First-principles data

Task: estimate the HSE result for an O vacancy in amorphous In-Ga-Zn oxide (In:Ga:Zn = 1:1:4) (mean over 4 sites with 1 In + 1 Ga + 2 Zn around the O site) (remark: a learned potential made the glass; not checked against measurements).
Answer: lowest one-hop vacancy diffusion barrier, q = +2 0.85 eV